DFT results

PBEsol ΔSCF on r2SCAN+rVV10 geometries gives a surface Co atom (bonded to 9 Co, and to C of the adsorbate; 0.1 Å above the adsorbate-free surface's top heavy atom; one of 5 alike) beside the adsorbed product of the step Ru(dmbd)(CO)3 → Ru(dmbd)(CO)2* + CO* (dmbd = 2,3-dimethylbutadiene) on bare Co(0001) slab (coverage 1.19 per nm²) (remark: its lab check passed, but had no case like this; the product may have lower forms; about the mean of a spin-split line) a Co 2p3/2 chemical shift referenced to the substrate's own Co 2p3/2 line of -0.12 eV. RPBE ΔSCF on r2SCAN+rVV10 geometries predicts that a surface Co atom (bonded to 7 Si, and to Si of the adsorbate; 0.4 Å below the adsorbate-free surface's top heavy atom) beside reacted SiHMe3 (split into C3H9Si (on Co) and H (on Co and Si)) on pristine CoSi2(111) terminated by a complete Si–Co–Si triple layer (coverage 0.91 per nm²) (remark: its lab check passed, but had no case like this; other products may be lower) has a Co 2p3/2 chemical shift referenced to the substrate's own Co 2p3/2 line of -0.05 eV.